A phosphorus–manganese defect pair (P_N–Mn_Ga) in gallium mononitride (charge +1, spin 3/2, about Cs symmetry, nucleus: Ga with 3 N at 1.92 to 1.93 Å and 1 P at 2.25 Å, 3.72 Å from the atom with the most spin, mean of 2 alike) was studied in DD-PBE0 on HSE06 geometries, where its ⁶⁹Ga quadrupolar coupling constant CQ equals 12.0 MHz and its local spin population from Voronoi analysis equals 0.008 electrons.
A silver-for-gallium substitution (Ag_Ga) in monoclinic gallium sesquioxide (charge -1, spin 1/2, on the Ga site with 6 O at a mean 2.00 Å, about C1 symmetry, nucleus: Ga with 4 O at 1.81 to 1.87 Å, 3.29 Å from the atom with the most spin) was studied in DD-PBE0 on HSE06 geometries, where its ⁶⁹Ga quadrupolar coupling constant CQ equals -18.5 MHz and its local spin population from Voronoi analysis equals 0.001 electrons.
Within PBEsol on HSE06 geometries, a gallium-for-magnesium substitution (Ga_Mg) in magnesium monoxide (charge 0, spin 1/2, about Oh symmetry, nucleus: Ga with 6 O at 2.16 to 2.19 Å, part of the defect and with the most spin) (remark: this charge is never the stable one) is found to have a ⁶⁹Ga quadrupolar coupling constant CQ of 0.00 MHz and a local spin population from Voronoi analysis of 0.309 electrons.
A hydrogen–gallium defect pair (Hᵢ–Ga_Al) in alpha-aluminum(III) oxide (charge 0, spin 1/2, about C3 symmetry, nucleus: Ga with 1 H at 1.86 Å and 6 O at 1.93 to 2.05 Å, part of the defect, 1.86 Å from the atom with the most spin) was studied in hybrid DFT (HSE06) (remark: this charge is never the stable one), where its ⁶⁹Ga quadrupolar coupling constant CQ equals 0.79 MHz, its local spin population from Voronoi analysis equals 0.005 electrons, its s-projected spin magnetization within the atom's PAW sphere equals -0.006 electrons, its net p-electron spin within the atom's projector augmented-wave sphere equals 0.005 electrons and its atomic d spin population ρd (PAW sphere) equals 0.016 electrons.